Computed values

Calculations on a V_Cu⁰ center in copper germanate (R-3, No. 148) (at the Cu-rich extreme) with r2SCAN meta-GGA yield a formation enthalpy of 3.73 eV.
Calculations on an As_O center in cubic scandium oxide with r2SCAN with HSE06 band edges (remark: further charges may be stable) yield a (3+/+) CTL above the VBM of 2.59 eV, a (3+/+) CTL below the CBM of 3.10 eV, a (+/−) CTL above the VBM of 3.49 eV and a (+/−) CTL below the CBM of 2.20 eV.